DFT results

crystal; symmetry; case; theory; remark; result
Ca2TiSnO6; P4/mmm; -; SevenNet-l3i5+D3(BJ) (machine-learned potential); -; lowest optical phonon at the zone centre (negative if imaginary) -155.9 cm⁻¹
trigonal Ag2CoGeO4; P-3m1, #164; biaxial ε∥ = -1%, (10-10) plane; PBE+D3(BJ); -; computed band gap 0.00 eV
CuPt-ordered GaAlAs2; -; -; PBE0@PBE; doubtful: differences from other cells or methods may come from unequal k-meshes, smearings or other settings; computed band gap 2.01 eV
orthorhombic FeSe; Cmme; +0.75% biaxial strain in the (001) plane; LDA; -; magnetic moment 0.00 μB per atom